DFT results

monoclinic HfO2 [P21/c], S on O's site next to Sr on Hf's site, charge +2, on the O site with 3 Hf at 2.04 to 2.14 Å; r2SCAN meta-GGA (remark: such values missed their lab check); O 1s binding energy shift relative to defect-free bulk in the initial-state approximation (single atom 1.6 Å from the defect centre) 2.41 eV; O 1s binding energy shift relative to defect-free bulk in the initial-state approximation (single atom 1.7 Å from the defect centre) 2.28 eV; O 1s BE(defective) − BE(pristine), initial state only, 2-atom mean for the lower-valued of 2 kinds of site at 3.1 Å from the defect centre -0.04 eV; O 1s BE(defective) − BE(pristine), initial state only, single atom, higher-valued of 2 kinds of site at 3.1 Å from the defect centre 0.77 eV; O 1s binding energy shift relative to defect-free bulk in the initial-state approximation (single atom 3.2 Å from the defect centre) 0.77 eV; O 1s binding energy shift relative to defect-free bulk in the initial-state approximation (single atom 3.3 Å from the defect centre) 1.14 eV
As_2O≡Ga• centre near the interface of Al₂O₃ on cation-terminated In₀.₅Ga₀.₅As(001), 0.5 Å into the In0.5Ga0.5As from interface 2, the lower cation-terminated (001) face of In0.5Ga0.5As against Al2O3, total charge -1, reaction: Ga-H + H in a bond of the channel → bare Ga + H2; r2SCAN meta-GGA (remark: one path at one site in one model; the bonds that change differ from those named; only H's modes are counted; not checked against measurements); zero-point energy contribution to the forward reaction barrier for hydrogen (¹H) -0.095 eV; change in forward barrier height due to zero-point energy, deuterated -0.067 eV; change in reverse barrier height due to zero-point energy, H case -0.095 eV; zero-point contribution to the barrier of the back reaction with deuterium -0.067 eV; reaction ZPE change, products minus reactants, with ¹H 0.000 eV; ΔZPE of reaction for D 0.000 eV